* Sc$_{2}$Se$_{3}$ [Fddd]: a learned potential, harmonic, on a structure that the potential relaxed and DFT didn't lowest optical phonon at Γ (negative if imaginary) by a learned potential 61 cm⁻¹, highest phonon at Γ without the LO shift by a learned potential 311 cm⁻¹, lowest phonon among the waves that double the cell (negative if imaginary) by a learned potential 38 cm⁻¹, most imaginary phonon (negative, or 0 if there is none) by a learned potential 0 cm⁻¹, top of the phonon spectrum by a learned potential 321 cm⁻¹, mean phonon frequency by a learned potential 172 cm⁻¹
* IrCsCl$_{6}$ [R$\bar{3}$], element: Cs: a learned potential, harmonic, on a structure that the potential relaxed and DFT didn't lowest optical phonon at Γ (negative if imaginary) by a learned potential 55 cm⁻¹, highest phonon at Γ without the LO shift by a learned potential 369 cm⁻¹, lowest phonon among the waves that double the cell (negative if imaginary) by a learned potential 26 cm⁻¹, most imaginary phonon (negative, or 0 if there is none) by a learned potential 0 cm⁻¹, top of the phonon spectrum by a learned potential 369 cm⁻¹, mean phonon frequency by a learned potential 165 cm⁻¹